Computed values

tetragonal Ge13C in I-4m2, +1% equibiaxial strain in (001) by PBEsol -> N(E) within ~0.4 eV of E_F 0.113 states/eV per atom, energy difference ΔE with respect to the unstrained lattice 1.756 meV atom⁻¹, average of the two in-plane principal stresses (tension taken as positive) 1.246 GPa
zincblende indium monobismuthide by revTPSS -> N(E) within ~0.4 eV of E_F 0.122 states/eV per atom
LiS8 in C2/m by r2SCAN+D3(BJ) -> N(E) within ~0.4 eV of E_F 0.251 states/eV per atom, frequency of the highest optical mode at Γ in the computed cell 715.4 cm⁻¹
tetragonal Pd4Ru3CoSi4 in I-42m by BEEF-vdW -> N(E) within ~0.4 eV of E_F 0.907 states/eV per atom, spin polarisation in the vicinity of the Fermi level -16.92 %, maximum local spin moment 0.872 Bohr magnetons
monoclinic In5N2PSbAs in Cm by rev-vdW-DF2 -> N(E) within ~0.4 eV of E_F 0.156 states/eV per atom, energy of mixing ΔE_mix (reference states: In5N2PAs2 and In5N2PSb2, both in space group Cm) -1.734 meV atom⁻¹
orthorhombic In4Au in Ccce by TASK -> N(E) within ~0.4 eV of E_F 0.345 states/eV per atom
orthorhombic Zn6Pd3ZrHf2 in Imm2 by r²SCAN -> N(E) within ~0.4 eV of E_F 0.397 states/eV per atom
monoclinic Ir3Co5Nb4 in P2/m by HSE12s -> N(E) within ~0.4 eV of E_F 0.597 states/eV per atom, spin polarisation in the vicinity of the Fermi level 8.64 %, maximum local spin moment 2.464 Bohr magnetons
ZrNbB4 in Pmmm, 1 + 1 superlattice by TM -> N(E) within ~0.4 eV of E_F 0.255 states/eV per atom
orthorhombic Mn2Mg2SiGe in Imma by r²SCAN (remark: not the ground state) -> N(E) within ~0.4 eV of E_F 0.486 states/eV per atom, spin polarisation in the vicinity of the Fermi level -4.91 %, frequency of the highest optical mode at Γ in the computed cell 323.9 cm⁻¹, maximum local spin moment 3.424 Bohr magnetons, energy of mixing ΔE_mix (reference states: MgMnSi and MgMnGe, both in space group P4/nmm) 5.724 meV atom⁻¹
monoclinic CdZn2Pd3Mg3Ba3 in Cm by HSE06 -> N(E) within ~0.4 eV of E_F 0.473 states/eV per atom, energy of mixing ΔE_mix (reference states: BaMgPdZn and BaMgPdCd, both in space group R3m) 1.436 meV atom⁻¹
orthorhombic STe2 in Fmmm by rVV10 (remark: doubtful) -> N(E) within ~0.4 eV of E_F 0.530 states/eV per atom
NbWRu6Si4 in I4/mmm by WC -> N(E) within ~0.4 eV of E_F 0.503 states/eV per atom
Zr2GaN in C2/m by LDA -> N(E) within ~0.4 eV of E_F 0.381 states/eV per atom
monoclinic PbSnGe10 in Cm by HSE06 -> N(E) within ~0.4 eV of E_F 0.050 states/eV per atom, energy of mixing ΔE_mix (reference states: SnGe5 and PbGe5, both in space group P3m1) 1.044 meV atom⁻¹
1T-NbS2 in P-3m1 by r2SCAN+rVV10 -> N(E) within ~0.4 eV of E_F 0.511 states/eV per atom
Ti6HfTa2In3 in Cmmm by mBEEF -> N(E) within ~0.4 eV of E_F 1.095 states/eV per atom
rhombohedral InMg3Ge8 in R-3m by vdW-DF2 -> N(E) within ~0.4 eV of E_F 0.309 states/eV per atom
rhombohedral AgPd3 in R-3m by r²SCAN -> N(E) within ~0.4 eV of E_F 0.892 states/eV per atom
MoIr3Al2 in P4/mmm by HSE06 -> N(E) within ~0.4 eV of E_F 0.188 states/eV per atom
monoclinic mercury(II) selenide (HgSe) in C2/m by vdW-DF3-opt2 -> N(E) within ~0.4 eV of E_F 0.278 states/eV per atom
tetragonal Ta3ZrSi4Te4 in I4mm, +1.2% equibiaxial strain in (001) by LDA -> N(E) within ~0.4 eV of E_F 0.402 states/eV per atom
hexagonal NiFeAs in P-62m by PBEsol (remark: not the ground state; doubtful: the cells may be in different spin or electronic states, so their differences needn't come from the stated change) -> N(E) within ~0.4 eV of E_F 0.803 states/eV per atom
Zr5NbN6 in P-6m2 by MS-PBEl -> N(E) within ~0.4 eV of E_F 0.291 states/eV per atom